Computed values

Calculations on the reaction NiCp2* → Ni(cyclo[CCHCHCHCH])(Cp)* + H* on Ni/Si-terminated NiSi(111) precovered with 5.2 Cl per nm² (supercell area of 1.54 nm²) with harmonic transition-state theory on rev-vdW-DF2 (remark: this method missed its lab check on clean surfaces' barriers; the layer rearranges into a higher form than its reference, and a lower one may exist; the search may have missed a lower arrangement of the layer; may be too fast, as any rise to the separated fragments isn't counted) yield a log10 of the forward rate constant in s⁻¹ at 200 °C of 3.2, a log10 of the forward rate constant in s⁻¹ at 300 °C of 5.0 and a log10 of the forward rate constant in s⁻¹ at 400 °C of 6.4.

With harmonic transition-state theory on RPBE//rev-vdW-DF2, we obtain for the reaction Pt(CH3)2(cod)* → Pt(CH2)(CH3)(cod)* + H* on Pt(111) (cod: 1,5-cyclooctadiene) (remark: it probably has a faster way to split; the reactant is unbound in this method, so this means little) a log10 of the forward rate constant in s⁻¹ at 200 °C of 4.5, a log10 of the forward rate constant in s⁻¹ at 300 °C of 6.0 and a log10 of the forward rate constant in s⁻¹ at 400 °C of 7.0.

Calculations on the loss of one H atom from adsorbed CoH(PF3)2 to the Co/Si-terminated CoSi2(110) surface, leaving Co(PF3)2* and H* with harmonic transition-state theory on rev-vdW-DF2 (remark: this method missed its lab check on barriers) yield a log10 of the forward rate constant in s⁻¹ at 200 °C of 9.8, a log10 of the forward rate constant in s⁻¹ at 300 °C of 10.4, a log10 of the forward rate constant in s⁻¹ at 400 °C of 10.9 and a log10(k_rev/s⁻¹) at 300 °C, per site at unit coverages of 11.2.

With harmonic transition-state theory on rev-vdW-DF2, we obtain for the reaction (CH3)3CNH2* → CH3C(CH2)(CH3)NH2* + H* on Rh(111) precovered with 1.9 (Cp) per nm² (1.57 nm² cell) (remark: this method missed its lab check on clean surfaces' barriers; may be too fast, as any rise to the separated fragments isn't counted) a log10 of the forward rate constant in s⁻¹ at 200 °C of 5.3, a log10 of the forward rate constant in s⁻¹ at 300 °C of 6.5 and a log10 of the forward rate constant in s⁻¹ at 400 °C of 7.4.

With harmonic transition-state theory on RPBE//rev-vdW-DF2, we obtain for Ru(CO)4* dissociation to Ru(CO)3* and CO* on Al-precovered, Al-terminated RuAl(100) (14.9 added atoms/nm²) (supercell area of 1.07 nm²) (remark: the layer is metastable; may be too fast, as any rise to the separated fragments isn't counted) a log10 of the forward rate constant in s⁻¹ at 200 °C of 12.7, a log10 of the forward rate constant in s⁻¹ at 300 °C of 12.7, a log10 of the forward rate constant in s⁻¹ at 400 °C of 12.7 and a common logarithm of the reaction probability per molecule striking the surface from the gas at 300 °C of 0.0.

With harmonic transition-state theory on RPBE//rev-vdW-DF2, we obtain for the reaction Ru(chd)(CO)3* → Ru(cyclo[CH2CHCHCHCHCH])(CO)3* + H* on Ru(10-15) precovered with 1.2 chd per nm² (1.69 nm² cell, chd: 1,3-cyclohexadiene) (remark: an adsorbed state may be short-lived; no saddle, as the path falls straight to the products; may be too fast, as any rise to the separated fragments isn't counted) a log10 of the forward rate constant in s⁻¹ at 200 °C of 9.2, a log10 of the forward rate constant in s⁻¹ at 300 °C of 9.9 and a log10 of the forward rate constant in s⁻¹ at 400 °C of 10.3.

With harmonic transition-state theory on rev-vdW-DF2, we obtain for the reaction Cu(hfac)(cod)* → Cu(CF3C(O)CC(CF3)O)(cod)* + H* on Al-terminated θ-CuAl2(001) precovered with 3.8 C2H5 per nm² (1.83 nm² cell, cod: 1,5-cyclooctadiene, hfac: hexafluoroacetylacetonate) (remark: this method missed its lab check on clean surfaces' barriers; the layer rearranges into a higher form than its reference, and a lower one may exist; an adsorbed state may be short-lived; it may split as it lands; the surface itself rearranges; may be too fast, as any rise to the separated fragments isn't counted) a log10 of the forward rate constant in s⁻¹ at 200 °C of -9.9, a log10 of the forward rate constant in s⁻¹ at 300 °C of -5.9 and a log10 of the forward rate constant in s⁻¹ at 400 °C of -3.0.

Calculations on AlH(CH3)2(ads) → AlH(CH3)(ads) + CH3(ads) on the Al-terminated (110) surface of Al3Ta at a N(CH3)2 precoverage of 3.6 nm⁻² (supercell area of 1.4 nm²) with harmonic transition-state theory on RPBE//rev-vdW-DF2 (remark: the layer rearranges into a higher form than its reference, and a lower one may exist; only an estimate, as no saddle converged; the reactant is unbound in this method, so this means little) yield a log10 of the forward rate constant in s⁻¹ at 200 °C of 12.5, a log10 of the forward rate constant in s⁻¹ at 300 °C of 12.6 and a log10 of the forward rate constant in s⁻¹ at 400 °C of 12.7.

With harmonic transition-state theory on optB88-vdW//rev-vdW-DF2, we obtain for the surface reaction MoO2F2_ads → MoOF2_ads + O_ads on Mo(110) with 10.7 × 10¹⁴ cm⁻² of preadsorbed CO (supercell area of 1.12 nm²) (remark: the same calculation in rev-vdW-DF2 missed its lab check on clean surfaces' barriers; the layer rearranges into a higher form than its reference, and a lower one may exist; may be too fast, as any rise to the separated fragments isn't counted) a log10 of the forward rate constant in s⁻¹ at 200 °C of 0.8, a log10 of the forward rate constant in s⁻¹ at 300 °C of 2.8 and a log10 of the forward rate constant in s⁻¹ at 400 °C of 4.3.

Calculations on the decomposition of surface-bound CH2C(O)CHC(CH)O to surface-bound CHC(O)CHC(CH)O and hydrogen adatom on Ir(100) with harmonic transition-state theory on rev-vdW-DF2 (remark: this method missed its lab check on barriers) yield a log10 of the forward rate constant in s⁻¹ at 200 °C of 8.4, a log10 of the forward rate constant in s⁻¹ at 300 °C of 9.2, a log10 of the forward rate constant in s⁻¹ at 400 °C of 9.8 and a log10(k_rev/s⁻¹) at 300 °C, per site at unit coverages of 6.8.

With harmonic transition-state theory on r2SCAN+rVV10//rev-vdW-DF2, we obtain for the formation of Al* and N(CH3)2* from Al(N(CH3)2)* over the Al-terminated (10-11) facet of Ni2Al3 (remark: the same calculation in rev-vdW-DF2 missed its lab check on barriers) a log10 of the forward rate constant in s⁻¹ at 200 °C of 4.0, a log10 of the forward rate constant in s⁻¹ at 300 °C of 5.7, a log10 of the forward rate constant in s⁻¹ at 400 °C of 6.9 and a log10(k_rev/s⁻¹) at 300 °C, per site at unit coverages of 1.6.

Calculations on the reaction Zr(cyclo[C(CH2)CHCHCHCH])(CH3O)(MeCp)(CH3)* → Zr(CH3O)(MeCp)(CH3)* + cyclo[C(CH2)CHCHCHCH]* on Al-terminated D023-ZrAl3(110) with harmonic transition-state theory on rev-vdW-DF2 (remark: this method missed its lab check on barriers; the saddle is mainly another motion than the bond's breaking) yield a log10 of the forward rate constant in s⁻¹ at 200 °C of 0.4, a log10 of the forward rate constant in s⁻¹ at 300 °C of 2.5, a log10 of the forward rate constant in s⁻¹ at 400 °C of 4.0 and a log10(k_rev/s⁻¹) at 300 °C, per site at unit coverages of -2.7.

With harmonic transition-state theory on r2SCAN+rVV10//rev-vdW-DF2, we obtain for the reaction Si3H8* → SiH3SiHSiH3* + H* on Si-terminated tetragonal MoSi2(112) precovered with 5.6 I per nm² (1.24 nm² cell) (remark: the same calculation in rev-vdW-DF2 missed its lab check on clean surfaces' barriers; the surface itself rearranges; the barrier may be far too high, as the path may not begin at the reactant's lowest pose; the layer rearranges into a higher form than its reference, and a lower one may exist; the search may have missed a lower arrangement of the layer) a log10 of the forward rate constant in s⁻¹ at 200 °C of -0.8, a log10 of the forward rate constant in s⁻¹ at 300 °C of 1.4 and a log10 of the forward rate constant in s⁻¹ at 400 °C of 3.0.

With harmonic transition-state theory on rev-vdW-DF2, we obtain for AlH(CH3)2* → Al(CH3)2* + H*, Al/Ni-terminated NiAl(110), 3.0 Me-amd nm⁻² precoverage (1.64 nm² cell, Me-amd: N,N'-dimethylacetamidinate) (remark: this method missed its lab check on clean surfaces' barriers) a log10 of the forward rate constant in s⁻¹ at 200 °C of 12.9, a log10 of the forward rate constant in s⁻¹ at 300 °C of 12.9, a log10 of the forward rate constant in s⁻¹ at 400 °C of 12.9, a log10(k_rev/s⁻¹) at 300 °C, per site at unit coverages of 8.1 and a log10 of the reactive sticking coefficient at 300 °C, neglecting site blocking by the layer of 0.0.

Calculations on the reaction AlCpCl2* → AlCl2* + (Cp)* on Al/Cu-terminated η2-CuAl(001) (axes b < c < a) with harmonic transition-state theory on optB88-vdW//rev-vdW-DF2 (remark: the same calculation in rev-vdW-DF2 missed its lab check on barriers) yield a log10 of the forward rate constant in s⁻¹ at 200 °C of 5.6, a log10 of the forward rate constant in s⁻¹ at 300 °C of 6.9, a log10 of the forward rate constant in s⁻¹ at 400 °C of 7.8, a log10(k_rev/s⁻¹) at 300 °C, per site at unit coverages of 7.6 and a common logarithm of the reaction probability per molecule striking the surface from the gas at 300 °C of 0.0.

Calculations on the decomposition of SiH2I2* to SiH2I* + I* over silicon-terminated NiSi2(111) with preadsorbed chlorine (8.7 atoms/nm²) (supercell area of 1.15 nm²) with harmonic transition-state theory on RPBE//rev-vdW-DF2 (remark: the surface itself rearranges; the barrier may be too high, as the path starts above the reactants' lowest state; the layer rearranges into a higher form than its reference, and a lower one may exist; the reactant is unbound in this method, so this means little) yield a log10 of the forward rate constant in s⁻¹ at 200 °C of -30.2, a log10 of the forward rate constant in s⁻¹ at 300 °C of -22.9 and a log10 of the forward rate constant in s⁻¹ at 400 °C of -17.8.

With harmonic transition-state theory on RPBE//rev-vdW-DF2, we obtain for the reaction Hf(N(CH3)2)3(Cp)* → Hf(N(CH3)2)2(Cp)* + N(CH3)2* on Si-terminated HfSi(210) (axes b < c < a) (remark: DFT didn't follow the whole path; the reactant is unbound in this method, so this means little) a log10 of the forward rate constant in s⁻¹ at 200 °C of 5.0, a log10 of the forward rate constant in s⁻¹ at 300 °C of 6.2 and a log10 of the forward rate constant in s⁻¹ at 400 °C of 7.1.